ZrRhCuIn, (110) film, about 9 Å thick, with Co for the outermost Cu | HSE06 | electron work function 4.01 eV